Calculated properties

[r²SCAN] Pt9Zn2In [P4/mmm]: resistivity–mean free path product along the worst axis = 11.6 ×10⁻¹⁶ Ω m²
[r²SCAN] Mo2PdPt3 [Pmm2]: resistivity–mean free path product along the worst axis = 17.6 ×10⁻¹⁶ Ω m²